First-principles data

Y3PTe2(10-10) surface (space group P-3m1), film thickness 7.1 Å / SCAN+rVV10 (remark: doubtful: it includes the strain energy of another functional's geometry) / γ_surf: 1.21 J/m²
Nb8Au(100) surface (space group I4/mmm), film thickness 19.3 Å / r2SCAN+SOC (remark: doubtful: it includes the strain energy of another functional's geometry) / γ_surf: 2.93 J/m²
LaAgInGa(110) surface (space group F-43m), film thickness 5.0 Å / r2SCAN+rVV10 / γ_surf: 0.93 J/m²
L10 CoNi(110) surface (space group P4/mmm), film thickness 6.9 Å / WC (remark: doubtful: it includes the strain energy of another functional's geometry) / γ_surf: 3.00 J/m²
Pd5Cu2Sb(100) surface (space group I4/mmm), film thickness 6.1 Å / DFT-HSE06 (remark: doubtful: it includes the strain energy of another functional's geometry) / γ_surf: 1.32 J/m²
Fe7Si(100) surface (space group I4/mmm), film thickness 5.9 Å / DFT-PBEsol / γ_surf: 2.75 J/m²
VMoAs4(010) surface (space group Cm), film thickness 4.9 Å / DFT (LDA) (remark: doubtful: it includes the strain energy of another functional's geometry) / γ_surf: 1.81 J/m²
monoclinic Cu2SiS3 (space group Cc), (010) surface, 11.0 Å film / HSEsol (remark: doubtful: it includes the strain energy of another functional's geometry) / γ_surf: 0.56 J/m²
Hf2VZn(110) surface (space group P4/mmm), film thickness 11.6 Å / DFT-HSE06 (remark: doubtful: it includes the strain energy of another functional's geometry) / γ_surf: 1.98 J/m²
MgBe2P2(11-20) surface (space group P-3m1), film thickness 9.1 Å / LAK (remark: doubtful: it includes the strain energy of another functional's geometry) / γ_surf: 0.86 J/m²
hafnium lead carbide MAX phase(11-20) surface, film thickness 6.7 Å / rev-vdW-DF2 (remark: doubtful: it includes the strain energy of another functional's geometry) / γ_surf: 2.10 J/m²
Cu5Ge(100) surface (space group C2/m), film thickness 11.4 Å / SevenNet-0 (machine-learned potential) / γ_surf: 1.35 J/m²
CoCu2(11-20) surface (space group P-6m2), film thickness 7.4 Å / EAM (force field) / γ_surf: 1.88 J/m²
MgPd8 (space group I4/mmm), (100) surface, 16.5 Å film / DFT-PBEsol / γ_surf: 2.01 J/m²
Ge3Si2C(11-20) surface (space group P3m1), film thickness 5.5 Å / DFT-r2SCAN / γ_surf: 0.62 J/m²
YMoN3(010) surface (space group P21/m), film thickness 5.4 Å / PET-OMat-S (machine-learned potential) / γ_surf: 1.19 J/m²
Zr3Ti3SiAs2(10-10) surface (space group P-62m), film thickness 6.0 Å / r2SCAN+SOC (remark: doubtful: it includes the strain energy of another functional's geometry) / γ_surf: 1.96 J/m²
SrMnIrP2(100) surface (space group I-4m2), film thickness 7.9 Å / MACE-MPA-0 (machine-learned potential) / γ_surf: 1.13 J/m²
Nb3CN2 (space group Immm), (001) surface, 4.7 Å film / PET-OMat-S (machine-learned potential) / γ_surf: 1.71 J/m²
MgZrN2(101) surface (space group I41/amd), film thickness 16.0 Å / PET-OMAD-S (machine-learned potential) / γ_surf: 1.71 J/m²
powellite (calcium molybdate), (001)-oriented surface, film thickness 11.3 Å / DFT-r2SCAN / γ_surf: 0.56 J/m²
RbTiSe2(001) surface (space group C2/c), film thickness 5.5 Å / DFT-r2SCAN / γ_surf: 0.64 J/m²
PtAg2 (space group P-3m1), (10-11) surface, 9.2 Å film / EAM (force field) / γ_surf: 1.48 J/m²
Ti2V2Mn(101) surface (space group I4/mmm), film thickness 11.8 Å / DFT-r2SCAN / γ_surf: 2.62 J/m²